Calculated properties

With r2SCAN+D4, we obtain for rhombohedral lutetium oxide chloride (LuOCl) (R-3m, rhombohedral) a volume of 18.3 Å^3/atom.
With r2SCAN+rVV10, we obtain for tetragonal Pb<sub>2</sub>InBr<sub>4</sub>Cl (I4/mcm, tetragonal) a volume of 29.7 Å^3/atom.